First-principles data

formula, case, method, remark, initial-state O 1s binding energy relative to the average for oxygen in the defect-free film [eV], initial-state O 1s core-level binding energy shift relative to the same atom in the defect-free structure [eV]
a-InGaZnO4 cooled at a rate of 270 × 10¹² K/s, "O atom (bonded to 1 In, 1 Ga and 2 Zn; 2.71 Å from the defect) at an O vacancy holding one H (charge +1; as H on metal; the missing O was bonded to 2 In and 2 Zn; nearest metals Zn at 1.7 Å, Zn at 2.0 Å, In at 2.1 Å, In at 3.0 Å and In at 3.5 Å)", DFT (r2SCAN), "not checked against measurements; a learned potential made the glass; without the cell's charged background, about 0.2 eV higher per unit of positive charge; with the core hole its sign may differ", 0.40, 0.35